monoclinic KCdZnCl5 (space group #15) / r2SCAN+rVV10 (remark: has imaginary modes) / maximum imaginary frequency in the phonon spectrum (given as negative): -27 cm⁻¹ / max. phonon frequency: 329 cm⁻¹
Sn2Ta2O7 (space group Fd-3m) / DFT (r2SCAN) (remark: has imaginary modes) / maximum imaginary frequency in the phonon spectrum (given as negative): -268 cm⁻¹ / max. phonon frequency: 864 cm⁻¹
orthorhombic ordered Sr0.5Ca0.5HfO3 (space group #44) / DFT (r2SCAN) (remark: has imaginary modes) / maximum imaginary frequency in the phonon spectrum (given as negative): -97 cm⁻¹ / max. phonon frequency: 819 cm⁻¹ / maximum longitudinal phonon frequency at the Gamma point: 817 cm⁻¹
Ba3VO5 (space group P4/ncc) / r2SCAN+U (remark: has imaginary modes) / maximum imaginary frequency in the phonon spectrum (given as negative): -51 cm⁻¹ / max. phonon frequency: 813 cm⁻¹
orthorhombic GaSnSe3 (space group #36) / r2SCAN+rVV10 (remark: has imaginary modes) / maximum imaginary frequency in the phonon spectrum (given as negative): -18 cm⁻¹ / max. phonon frequency: 262 cm⁻¹
orthorhombic LiBiO2 (space group #72) / r2SCAN+rVV10 (remark: has imaginary modes) / maximum imaginary frequency in the phonon spectrum (given as negative): -107 cm⁻¹ / max. phonon frequency: 742 cm⁻¹ / maximum longitudinal phonon frequency at the Gamma point: 742 cm⁻¹
monoclinic Ag2SbF8 (space group #12) / r2SCAN+rVV10 (remark: has imaginary modes) / maximum imaginary frequency in the phonon spectrum (given as negative): -65 cm⁻¹
tetragonal Cu2ZrSb2O4Se2 (space group #139) / DFT (r2SCAN) (remark: has imaginary modes) / maximum imaginary frequency in the phonon spectrum (given as negative): -137 cm⁻¹
La2Hf2O7 (space group Cmc21) / DFT (r2SCAN) (remark: has imaginary modes) / maximum imaginary frequency in the phonon spectrum (given as negative): -99 cm⁻¹ / max. phonon frequency: 827 cm⁻¹ / maximum longitudinal phonon frequency at the Gamma point: 786 cm⁻¹
monoclinic cesium hydrogen sulfate (CsHSO4) (space group #11) / DFT (r2SCAN) (remark: has imaginary modes) / maximum imaginary frequency in the phonon spectrum (given as negative): -879 cm⁻¹ / max. phonon frequency: 1582 cm⁻¹ / maximum longitudinal phonon frequency at the Gamma point: 1582 cm⁻¹
cubic Ti3AlN (space group #221) / DFT (r2SCAN) (remark: has imaginary modes) / maximum imaginary frequency in the phonon spectrum (given as negative): -117 cm⁻¹ / max. phonon frequency: 640 cm⁻¹
trigonal CsNaPaCl6 (space group #163) / r2SCAN+rVV10 (remark: has imaginary modes) / maximum imaginary frequency in the phonon spectrum (given as negative): -15 cm⁻¹ / max. phonon frequency: 300 cm⁻¹ / maximum longitudinal phonon frequency at the Gamma point: 300 cm⁻¹
hexagonal Ca5P3H (space group #193) / DFT (r2SCAN) (remark: has imaginary modes) / maximum imaginary frequency in the phonon spectrum (given as negative): -14 cm⁻¹ / max. phonon frequency: 741 cm⁻¹ / maximum longitudinal phonon frequency at the Gamma point: 738 cm⁻¹
orthorhombic Sr3Sn2O7 (space group #63) / DFT (r2SCAN) (remark: has imaginary modes) / maximum imaginary frequency in the phonon spectrum (given as negative): -55 cm⁻¹ / max. phonon frequency: 768 cm⁻¹
monoclinic Ag5OF5 (space group #12) / DFT (r2SCAN) (remark: has imaginary modes) / maximum imaginary frequency in the phonon spectrum (given as negative): -83 cm⁻¹
Ca2VO4 (space group Pbam) / r2SCAN+U (remark: has imaginary modes) / maximum imaginary frequency in the phonon spectrum (given as negative): -108 cm⁻¹ / max. phonon frequency: 747 cm⁻¹ / maximum longitudinal phonon frequency at the Gamma point: 745 cm⁻¹
trigonal SrLaIrO6 (space group #163) / DFT (r2SCAN) (remark: has imaginary modes) / maximum imaginary frequency in the phonon spectrum (given as negative): -52 cm⁻¹
monoclinic Bi4CrS7 (space group #12) / DFT (r2SCAN) (remark: has imaginary modes) / maximum imaginary frequency in the phonon spectrum (given as negative): -145 cm⁻¹
DyPt2Ge2 (space group P4/nmm) / DFT (r2SCAN) (remark: has imaginary modes) / maximum imaginary frequency in the phonon spectrum (given as negative): -40 cm⁻¹ / max. phonon frequency: 263 cm⁻¹
tetragonal La2CuTi3O10 (space group #119) / DFT (r2SCAN) (remark: has imaginary modes) / maximum imaginary frequency in the phonon spectrum (given as negative): -196 cm⁻¹ / max. phonon frequency: 886 cm⁻¹ / maximum longitudinal phonon frequency at the Gamma point: 813 cm⁻¹
La2Zr2O7 (space group Cmc21) / DFT (r2SCAN) (remark: has imaginary modes) / maximum imaginary frequency in the phonon spectrum (given as negative): -102 cm⁻¹ / max. phonon frequency: 808 cm⁻¹ / maximum longitudinal phonon frequency at the Gamma point: 771 cm⁻¹
CoFeP4O12 (space group C2/c) / r2SCAN+U (remark: has imaginary modes) / maximum imaginary frequency in the phonon spectrum (given as negative): -20 cm⁻¹ / max. phonon frequency: 1371 cm⁻¹ / maximum longitudinal phonon frequency at the Gamma point: 1359 cm⁻¹
Ca2HfTiN4 (space group P2/m) / DFT (r2SCAN) (remark: has imaginary modes) / maximum imaginary frequency in the phonon spectrum (given as negative): -231 cm⁻¹ / max. phonon frequency: 679 cm⁻¹
monoclinic AgHfGeO5 (space group #15) / DFT (r2SCAN) (remark: has imaginary modes) / maximum imaginary frequency in the phonon spectrum (given as negative): -83 cm⁻¹ / max. phonon frequency: 871 cm⁻¹